DFT-PBEsol gives the jump of one solute Hf atom into a neighboring Ru vacancy in Ru [P63/mmc] (2.64 Å jump with fractional vector 0.33, 0.67, 0.5) (remark: not checked against measurements) a migration barrier of 0.61 eV.

DFT-r2SCAN gives the jump of one solute Ga atom into a neighboring Au vacancy in gold [#225] (hop length 2.92 Å, hop vector (0, 0.5, 0.5) in units of the lattice vectors a, b, c) (remark: not checked against measurements) a migration barrier of 0.08 eV.